DFT results

triclinic VMo2O5 [P-1] was studied in r2SCAN+U, where its ρ equals 5.79 g/cc and its E_compound − E_competing phases equals 73 meV per atom.
triclinic Ni2WO6 [P-1] was studied in r2SCAN+U, where its mean atomic volume equals 10.6 Å3/atom.
Within r2SCAN+rVV10, GeBPO5 [Pna21] is found to have a mean atomic volume of 13.7 Å3/atom.
Within r2SCAN meta-GGA, tetragonal Nb2V5Cu3 [P4/nmm] is found to have a magnetization M of 0.00 μB per atom.
hexagonal HfNb2C3 [P6_3mc] (no spin) was studied in r2SCAN meta-GGA, where its calculated E_gap equals 0.00 eV.
Within r2SCAN meta-GGA, orthorhombic AlNbO4 [Pbcn] is found to have a formation enthalpy of -3.07 eV per atom.
MgMn2MoO6 [P1] was studied in r2SCAN+U, where its magnetization M equals 0.00 μB per atom.
The (211) surface of tetragonal Mo5Si3 [I4/mcm] was studied in r2SCAN meta-GGA, where its E_vac − EF equals 4.56 eV.
Within r2SCAN+rVV10, orthorhombic NaBaB11C [Imm2] is found to have a mean atomic volume of 10.3 Å3/atom.
orthorhombic B2O3 [Fdd2] was studied in r2SCAN+rVV10, where its modulus of rigidity equals 13 GPa and its E equals 32 GPa. When B2O3 (amorphous) is measured, the Young's modulus is 17 GPa. When B2O3 (amorphous, glass) is measured, the shear modulus is 6.7 GPa (ultrasonic).
Cs2HgPb [Cmcm] was studied in HSE06 hybrid DFT, where its calculated direct band gap equals 0.71 eV and its calculated Eg (with SOC) equals 0.77 eV.
Within r2SCAN meta-GGA, tetragonal FeCoSi4 [P4/mmm] (no spin) is found to have a ρ of 4.98 g/cc, a cohesive energy of 4.91 eV per atom and a density of states at the Fermi level of 0.61 per eV per atom.